Calculated properties

Task: estimate the r2SCAN on HSE06 geometries result for a copper atom occupying a gallium lattice site (CuGa) in gallium nitride (GaN) (charge 0, spin 1, about Cs symmetry, nucleus: Ga with 4 N at 1.94 to 1.96 Å, 3.19 Å from the atom with the most spin, mean of 2 alike) (remark: the isotropic part lacks core polarization; in a test radical the isotropic part was over 25% off the all-electron value).
Answer: ⁶⁹Ga isotropic hyperfine coupling -25.2 MHz and anisotropic part (A∥ − a_iso)/2 of the ⁶⁹Ga hyperfine interaction 0.71 MHz

Q: What does CCSD(T)//PBE0-D3(BJ) give for the gas-phase reaction Hf(NCO)(NMe2)3 → Hf(NMe2)3 + NCO (remark: not checked against measurements)?
A: The bond dissociation enthalpy at 298 K is 551.7 kJ mol⁻¹.

Q: What does optB88-vdW//rev-vdW-DF2 give for decomposition of surface-bound Mo((CH3)3CN) to adsorbed Mo and adsorbed (CH3)3CN on molybdenum (110) (remark: the same calculation in rev-vdW-DF2 missed its lab check; a bond is so stretched that an adsorbate may be little more than its pieces; a ligand is bound by another atom than usual; the saddle has no imaginary mode on a rigid slab; the barrier may be far too high, as the path may not begin at the reactant's lowest pose)?
A: The reaction barrier measured from the adsorbed reactant is 0.59 eV.

Q: What does transition-state theory on optB88-vdW//r2SCAN+rVV10 give for the reaction O-H* + SiMe3(NMe2) → O-SiMe3* + HNMe2 (SiMe3(NMe2) = (dimethylamino)trimethylsilane) on SiO2(101) (α-cristobalite, 4.9 single SiOH/nm²) (A = 1.63 nm², P = 10 Pa) (remark: r2SCAN+rVV10 missed its lab check on sticking probabilities)?
A: The log10 of the net rate per site in s⁻¹ at 150 °C, ignoring competing reactions is 2.5, the log10 of the net rate per site in s⁻¹ at 250 °C, ignoring competing reactions is 1.6, the log10 of the net rate per site in s⁻¹ at 350 °C, ignoring competing reactions is 1.0 and the log10 of the net rate per site in s⁻¹ at 450 °C, ignoring competing reactions is 0.5.